Simulation summary

formula  space group  system  method  remark  result
CHC adsorbed on Ni-terminated δ-Ni2Si(100) (axes b < a < c) precovered with 15.3 Si per nm²  -  1.05 nm² cell  RPBE//rev-vdW-DF2  the same calculation in rev-vdW-DF2 missed its lab check on clean surfaces  ΔE_form (ref. CH4(g) and H2(g)) 3.55 eV; change in E_ads with respect to the pristine surface (positive = less strongly bound) -0.25 eV
germanium (Ge)  No. 227  Co_i at the 30° Shockley partial, Burgers vector 1/6⟨112⟩, line along ⟨110⟩, glide plane (111), core structure: glide set, with its core atoms paired along the line, one defect per 16.1 Å of line  HSE06 on r2SCAN geometries  the same calculation in r2SCAN missed its lab check in Si; an electronic state is unsure  defect–dislocation interaction energy at defect charge q = +1, with attraction counted as positive 0.23 eV; defect–dislocation interaction energy at defect charge q = 0, with attraction counted as positive 0.58 eV
homogeneous gas-phase protolytic reaction between Mo(CH2CHCH2)4 and HCOOH producing Mo(CH2CHCH2)3(HCOO) and CH3CHCH2  -  -  transition-state theory with Eckart tunneling on PW6B95-D3(BJ)//ωB97X-D3(BJ)  the same calculation in ωB97M-V missed its lab check on rates; part of the path wasn't followed, so the barrier may be higher  log10 k at 100 °C (high-pressure limit, k in cm³ molecule⁻¹ s⁻¹) -26.9; log10 k at 200 °C (high-pressure limit, k in cm³ molecule⁻¹ s⁻¹) -24.3; log10 k at 300 °C (high-pressure limit, k in cm³ molecule⁻¹ s⁻¹) -22.5; log10 k at 400 °C (high-pressure limit, k in cm³ molecule⁻¹ s⁻¹) -21.2
cadmium(II) telluride (CdTe)  -  Ti(i) defect  r2SCAN+rVV10 with HSE06 band edges  a lower state may be missing; spin-orbit coupling matters here, and is left out; less sure for a partly filled d or f shell  ε(1+/2+) − Ev 1.00 eV; Ec − ε(1+/2+) 0.58 eV
glassy In2O3  -  In atom (neighbours O at 2.10, 2.12, 2.16 and 2.21 Å; H at 1.90 Å; nearest metal In at 3.28 Å; 1.9 Å from the defect) at interstitial H (charge -1; as H on metal; nearest metals In at 1.9 Å, In at 2.0 Å, In at 2.8 Å, In at 3.0 Å and In at 3.3 Å)  HSE06 on r2SCAN geometries  such values missed their lab check, which had only other elements; a learned potential made the glass; usually not the lowest form at this charge; the sign means little, as η is near 1  ¹¹⁵In C_Q 179 MHz; asymmetry parameter η of the electric field gradient tensor 0.99
amorphous GaZnO_x (Ga/Zn = 2/1)  -  Zn atom (with a share of the trapped electrons; neighbours O at 1.98, 2.08 and 2.16 Å; H at 2.02 Å; nearest metal Ga at 2.60 Å; 1.64 Å from the defect) at an O vacancy with one H 2.0 Å away (charge -1; as H on metal; the missing O was bonded to 2 Ga and 2 Zn; the metals nearest to the vacant site are Ga at 1.5 Å, Zn at 1.6 Å, Ga at 2.0 Å, Zn at 2.7 Å and Zn at 2.8 Å)  r2SCAN ΔSCF  not checked against measurements; a learned potential made the glass; metals trap two of the electrons; without the cell's charged background, about 0.2 eV higher per unit of positive charge  Zn 2p core-level binding energy shift relative to the Zn average in the defect-free film -0.21 eV
monoclinic ZrO2  P21/c  Cd on Zr's site, net spin 0 μB at charge 0 and 1 μB at charge -1  HSE06 hybrid DFT  a lower electronic state was found; one charge is never the lowest (negative U); one vibration describes it poorly; the host also self-traps holes; from an extrapolated curve; such barriers missed their lab check, and real ones can be far lower  hole capture barrier from Marcus theory (initial charge state -1) 0.19 eV
bare hexagonal La2O3(0001)  -  ordered monolayer of the amine C4H11N (R-NH2 → RNH2*, R = butyl), 4.99 molecules per nm², 2 per cell  rev-vdW-DF2  -  no. of gauche bonds in tails 0 per cell; average number of bonds formed with the substrate 1 per molecule; average length of the bonds between the molecule's nitrogen and surface lanthanum 2.88 angstrom
vacuum-separated ZrO2 (001) slab containing 6 cation planes and constructed from the non-centrosymmetric orthorhombic structure (space group Pca2_1)  -  polar axis c, 1×2 cell, with 2 × (OH⁻ added on the positive face and H⁺ added on the negative face), doped with 2 Nd for Zr and 1 O vacancy per 53 Å² cell, dopants in the outermost cation layer at the polarization's positive face  one-shot HSE06 on r2SCAN+rVV10 orbitals and geometries  the same calculation in r2SCAN+rVV10 missed its lab check; includes a lasting rearrangement of the host; includes a rearrangement of a face with the dopants in the middle  segregation energy from the film center, negative if favorable -0.429 eV per Nd
bare Rh(111)  -  ordered monolayer of the carboxylic acid C7H6O2 (R-COOH → RCOO* + ½ H2, R = phenyl), 3.22 molecules per nm², 1 per cell  BEEF-vdW on rev-vdW-DF2 geometries  this kind of calculation missed its lab check; such changes were mostly too negative  work function shift relative to the uncoated surface -1.39 eV
polar Pca2₁ Hf0.5Zr0.5O2 containing Ga on 12.5% of cation sites together with compensating O-site vacancies on 3.12% of O sites  -  (001) film at -2% biaxial strain, one quasi-random Hf14Zr14Ga4O62 cell, uniform polarization reversal through the tetragonal structure  GGA-PBEsol  not checked against measurements; the tetragonal structure is distorted  ferroelectric switching barrier 92.4 meV per formula unit; energy difference between the reversed and initial states at fixed dopant positions 68.3 meV per formula unit; Ps = ΔP/2 along the c axis 46.2 μC/cm²
InP (F-43m) with Y on 1.56% of the In sites (3.1×10²⁰ cm⁻³)  -  periodic array of neutral dopants, at the undoped r2SCAN+rVV10 lattice  r2SCAN meta-GGA  not checked against measurements  average linear lattice expansion if the cell were free to relax 0.113 %; solute lattice expansion coefficient (linear strain per solute number density) 3.69 Å³; theoretical band gap change due to dopant-induced lattice strain alone -0.020 eV
gallium monophosphide (GaP)  No. 216  H interstitial at the Ga-core Lomer dislocation, Burgers vector 1/2⟨110⟩, line along ⟨110⟩, glide plane (001), core structure: 5/7 ring, one defect per 15.4 Å of line  HSE06 on r2SCAN geometries  the same calculation in r2SCAN missed its lab check in Si; includes the potential of a charged line, which depends on the cell; the crystal between the cell's cores is strongly sheared  defect–dislocation interaction energy at defect charge q = +1, with attraction counted as positive 1.70 eV
clean anatase TiO2(001)  -  etch step *TiF2 + HF(g) → *TiF2-F + H (on 1 F) (HF splitting its H-F bond; once the site has reacted with 2 HF), 1.28 nm² cell  r2SCAN+rVV10  the saddle may be that of another motion; the surface is metastable, as it has a lower form  ΔZPE of activation from the adsorbed state -0.02 eV; zero-point correction to the apparent activation barrier, measured from the separated reactants 0.05 eV
3C-carborundum  No. 216  Ga(Si) defect, 3C polytype, charge 0, spin 1/2, about C3v symmetry, nucleus: Ga with 4 C at 1.98 to 2.11 Å, part of the defect, 2.11 Å from the atom with the most spin  PBEsol on HSE06 geometries  the isotropic part lacks core polarization  isotropic hyperfine parameter a(⁶⁹Ga) -41.9 MHz; anisotropic part (A∥ − a_iso)/2 of the ⁶⁹Ga hyperfine interaction 17.8 MHz
[Ir(C2H3O2)(H2O)5]2+ (solvent: water)  -  octahedral, singlet, ligand bound by 1 carboxyl O; ligand, in any protonation state: acetate  B3LYP-D4/C-PCM with no outer waters  -  O–H bond length of the H with the most positive partial charge 0.975 angstrom; zero-point energy 475.6 kJ mol⁻¹; coordination number of iridium 6
monoclinic HfO2  P21/c  Ta on Hf's site next to Y on Hf's site, charge 0, atom: O with 1 Ta at 1.91 Å, 1 Hf at 2.16 Å and 1 Y at 2.22 Å, 1.9 Å from the defect  r2SCAN meta-GGA  -  ground-state partial charge on oxygen from Bader analysis -1.24 e; defect-induced change in the Bader charge on oxygen 0.05 e
monoclinic Hf0.5Zr0.5O2, space group P21/c, doped with barium (6.25% of cation sites) and containing 3.12% compensating oxygen vacancies  -  clamped to the polar phase's (001) plane at 0% biaxial strain, in its own lowest orientation, one quasi-random Hf15Zr15Ba2O62 cell  r2SCAN+rVV10  -  Q_Bader(Ba), mean 1.54 e; Q_Bader(Hf), mean 2.71 e; Q_Bader(Zr), mean 2.67 e; Q_Bader(O), mean -1.35 e
bare θ-TaN(0001), ending in Ta  -  recoil ejection of N from the surface, kick along the outward normal to the N atom, which has 6 N-Ta bonds to the surface and lies 1.47 Å below the highest atom, 0.89 nm² cell at 0 K  RPBE on r2SCAN geometries  not checked against measurements  unrelaxed removal energy of neutral N (all atoms fixed) 8.65 eV
hafnium metal (Hf)  No. 194  In(Hf) defect  r2SCAN meta-GGA  not checked against measurements  solution energy of In relative to bulk In -0.52 eV
amorphous In-Zn oxide (In:Zn = 2:1)  -  Zn atom (bonded to 4 O; 3.76 Å from the defect) at an O vacancy holding two H (charge +2; as one H on metal and a hydroxyl; the missing O was bonded to 4 In; nearest metals In at 2.1 Å, In at 2.3 Å, In at 2.3 Å, In at 2.7 Å and Zn at 3.7 Å)  r2SCAN meta-GGA  not checked against measurements; a learned potential made the glass; without the cell's charged background, about 0.2 eV higher per unit of positive charge; with the core hole its sign may differ  initial-state zinc 1s core-electron binding energy minus its mean value in the film without defects -0.22 eV; defect-induced initial-state shift in the Zn 1s binding energy of the same atom -0.03 eV
amorphous In-Ga-Zn oxide (In:Ga:Zn = 2:1:3)  -  O atom (bonded to 2 In, 1 Ga and 1 Zn at 1.98 to 2.25 Å), defect-free, quenched sample 5  LAK on r2SCAN geometries  such values missed their lab check; a learned potential made the glass  oxygen-17 quadrupolar coupling C_Q -2.05 MHz
reaction HCOOH* → HCO* + OH* on Ir(211) precovered with 1.6 acac per nm²  -  1.82 nm² cell, acac: acetylacetonate  rev-vdW-DF2  the layer has a lower arrangement that the search missed; counts from the reactant's rearranged layer; the top may be too high, as its layer is in a higher form than the reactant's; the search may have missed a lower arrangement of the layer  C-O separation at the saddle point for the dissociating bond 1.85 angstrom; transition-state imaginary-mode wavenumber with immobile slab atoms, sign dropped 286 1/cm; net Bader charge of the adsorbate at the transition state -0.61 e; ZPE(TS) − ZPE(reactant state) -0.05 eV
(101) face of α-cristobalite (SiO2) bearing 4.9 single silanols (≡Si–OH) per square nanometre  -  reaction O-Si(SiCl3)Cl2* + H2 → O-SiH(SiCl3)Cl* + HCl (co-reactant's ligand exchange; following O-H* + Si2Cl6 → O-Si(SiCl3)Cl2* + HCl; the grafted Si is bonded to one O of the surface; SiCl3 = trichlorosilyl), 1.63 nm² cell  r2SCAN+rVV10  not checked against measurements  energy of adsorption of the unreacted species (exothermic taken as negative) -0.08 eV; reaction energy with reactants and products at infinite separation 0.99 eV; reaction energy from isolated reactants to adsorbed products (before desorption) 0.73 eV; gaseous product desorption energy 0.26 eV
amorphous In-Ga-Zn oxide (In:Ga:Zn = 4:1:1)  -  O atom (neighbours Ga at 1.93 Å (which has 4 O), In at 2.11 Å (5 O), In at 2.13 Å (5 O), In at 2.24 Å (6 O)), defect-free, quenched sample 5  r2SCAN ΔSCF  not checked against measurements; a learned potential made the glass  O 1s core-level binding energy shift relative to the O average in the defect-free film 0.92 eV
aqueous cleavage of the Si-O bond of Si(OSi(OH)3)(OH)2-OSi(OH)3 (a cluster model of SiO2) by water (helped by H3PO4)  -  3 further explicit waters, etchant at 1 mol/L, associative path  ωB97M-V/SMD//B3LYP-D4  this method missed its lab check  electronic energy ΔE of the prereaction complex referenced to the free reactants -75.9 kJ mol⁻¹; electronic energy of TS1 (Si–O bond formation) relative to the isolated reactants -23.2 kJ mol⁻¹; electronic energy of the adduct intermediate relative to the separated reactants -25.4 kJ mol⁻¹; relative electronic energy of TS2 (Si–O scission with 2 H transfers, separated reactants = 0) -1.3 kJ mol⁻¹; electronic energy change from the isolated reactants to the product complex -50.2 kJ mol⁻¹
β-Si3N4(10-10) (NH2: 4.5/nm², NH: 4.5/nm²)  -  reaction N-H* + WF6 → N-WF5* + HF (first ligand exchange), 1.32 nm² cell  rev-vdW-DF2//r2SCAN+rVV10  r2SCAN+rVV10 missed its lab check on barriers; other bonds change too  forward barrier from the adsorbed state 0.83 eV; E(TS) − E(separated reactants) -0.20 eV; reverse activation energy relative to the adsorbed products 1.07 eV; overall ΔE‡ including the desorption step (greatest rise from any state to any that follows it) 0.83 eV
amorphous InGaO_x (In/Ga = 1/2)  -  O atom (bonded to 3 Ga; 2.55 Å from the defect) at an O vacancy holding one H (charge +1; as H on metal; the missing O was bonded to 1 In and 2 Ga; nearest metals Ga at 1.9 Å, In at 2.2 Å, Ga at 2.3 Å, Ga at 3.1 Å and Ga at 3.7 Å)  r2SCAN meta-GGA  such values missed their lab check; a learned potential made the glass  oxygen-17 quadrupolar coupling C_Q 5.11 MHz; asymmetry parameter η of the electric field gradient tensor 0.19
reaction of H2F3⁻ with the cyclic Si(OH)2O(SiH2O) cluster in water (strained SiO2 model, breaking the Si–O bond of Si(OH)2-O)  -  3 further explicit waters, etchant at 1 mol/L, associative path  ωB97M-V/C-PCM//B3LYP-D4  this method missed its lab check  maximum Gibbs energy rise from the reactants or any minimum to a later transition state at 25 °C 29.7 kJ mol⁻¹; log10(k_Eyring/s⁻¹) per bond at 25 °C with 1 mol/L etchant 7.6
zinc-blende boron monophosphide  No. 216  Cr(B) defect, charge -1, no free-carrier scattering, 1e20 defects/cm³  r2SCAN + T-matrix and Boltzmann transport  this method missed its lab check on dopants that give free carriers  drop in κ_lat at room temperature 64 %; increase in thermal resistivity at room temperature 3.8 m K/kW
gaseous FeBr2(CO)4  -  name: dibromotetracarbonyliron  binary-encounter-Bethe (BEB) theory on G0W0 levels//ωB97X-D3(BJ)  not checked against measurements  peak total electron-impact ionisation cross-section 23.3 Å²; electron impact energy at maximum σ_ion 83 eV
gallium mononitride (GaN)  -  P(N)-Ca(Ga) pair, net spin 0 μB at charge +1 and 1 μB at charge 0, in a metastable form at charge 0  HSE06 hybrid DFT  -  ΔQ (+1/0) 7.08 amu^½ Å; maximum atomic displacement between charge states +1 and 0 0.65 angstrom